At the transition-state theory on optB88-vdW//r²SCAN+rVV10 level, bis(ethylbenzene)molybdenum adsorbed on a full inhibitor layer of bis(dimethylamino)dimethylsilane (bound by SiMe2(NMe2)2 + H* → SiC4H12N* + C2H7N; 2.1 per nm²) on OH-terminated amorphous SiO2 (4.1 OH nm⁻²) (1.45 nm² supercell) (remark: not checked against measurements; one patch of a glass that a learned potential made; the slab has a lower form; with estimated vibrations) shows an Arrhenius Ea for molecular desorption at 250 °C of 0.95 eV, a base-10 logarithm of the rate constant for desorption of the intact molecule in s⁻¹ at 150 °C of 7.1, a base-10 logarithm of the rate constant for desorption of the intact molecule in s⁻¹ at 250 °C of 9.3 and a base-10 logarithm of the rate constant for desorption of the intact molecule in s⁻¹ at 350 °C of 10.8.